Calculated properties

| Compound | System | Theory | Remark | Result |
|---|---|---|---|---|
| the reaction RhF6* + Si* → RhF5* + SiF* on Si-terminated MnP-type RhSi(011) (axes b < a < c) | - | harmonic transition-state theory on rev-vdW-DF2 | this method missed its lab check on barriers; the path may rise further; a lower minimum lies just before the saddle; only an estimate, as no saddle converged | log10 of the forward rate constant in s⁻¹ (200 °C, per site at unit coverages) 12.9; log10 of the forward rate constant in s⁻¹ (300 °C, per site at unit coverages) 12.8; log10 of the forward rate constant in s⁻¹ (400 °C, per site at unit coverages) 12.8 |
| surface step N2H4* + O* → NH2NH* + OH* on the (10-11) face of ruthenium | - | harmonic transition-state theory on rev-vdW-DF2 | this method missed its lab check on barriers; the barrier may be too low, as DFT didn't follow the whole path | log10 of the forward rate constant in s⁻¹ (200 °C, per site at unit coverages) 7.8; log10 of the forward rate constant in s⁻¹ (300 °C, per site at unit coverages) 8.6; log10 of the forward rate constant in s⁻¹ (400 °C, per site at unit coverages) 9.2; log10 of the backward rate constant in s⁻¹ (300 °C, per site at unit coverages) 6.0 |
| reaction Ni(CH2CHCH2)(Cp)* → Ni(cyclo[CCHCHCHCH])(CH2CHCH2)* + H* on Al/Ni-terminated NiAl(110) precovered with 3.2 I per nm² | 0.94 nm² cell | harmonic transition-state theory on rev-vdW-DF2 | this method missed its lab check on clean surfaces' barriers | log10 of the forward rate constant in s⁻¹ (200 °C) 4.1; log10 of the forward rate constant in s⁻¹ (300 °C) 5.5; log10 of the forward rate constant in s⁻¹ (400 °C) 6.5; log10 of the reaction probability per collision from the gas (300 °C, if the layer doesn't block it) -5.8 |
| transfer of one hydrogen atom from adsorbed PH3 to the Mo/N-terminated β-Mo2N(001) surface to leave adsorbed PH2 | - | harmonic transition-state theory on r²SCAN+rVV10//rev-vdW-DF2 | the same calculation in rev-vdW-DF2 missed its lab check on barriers; the saddle is mainly another motion than the bond's breaking | log10 of the forward rate constant in s⁻¹ (200 °C) 11.0; log10 of the forward rate constant in s⁻¹ (300 °C) 11.1; log10 of the forward rate constant in s⁻¹ (400 °C) 11.2; log10 of the backward rate constant in s⁻¹ (300 °C, per site at unit coverages) 2.4; log10 of the reaction probability per collision from the gas (300 °C) 0.0 |